According to DFT (PBE), ordered Sn0.5Ge0.5 (P63mc, no. 186) has a G_Hill of 29.32 GPa, an E_Hill of 72.53 GPa, a single-crystal elastic constant C11 of 89.10 GPa, a single-crystal elastic constant C12 of 29.50 GPa, a single-crystal elastic constant C13 of 18.18 GPa and a single-crystal elastic constant C33 of 103.8 GPa. At the PET-OMat-S (machine-learned potential) level, SiC (Imm2, no. 44) shows a G_Hill of 133.3 GPa and an E_Hill of 324.0 GPa. In experiments on SiC (phase not stated), the shear modulus is 170 GPa (polycrystal, 298 K). In experiments on SiC (α, P63mc), the Young's modulus is 490 GPa (single crystal, whisker, tensile modulus along whisker axis). At the MACE-MPA-0 (machine-learned potential) level, Al5N2P3 (Imm2) shows a G_Hill of 48.74 GPa and an E_Hill of 126.8 GPa. According to MACE-MPA-0 (machine-learned potential), ScSb5O12 (R-3m, no. 166) has a G_Hill of 33.12 GPa, an E_Hill of 89.74 GPa, a single-crystal elastic constant C11 of 178.2 GPa, a single-crystal elastic constant C12 of 62.29 GPa, a single-crystal elastic constant C13 of 63.62 GPa and a single-crystal elastic constant C33 of 190.6 GPa.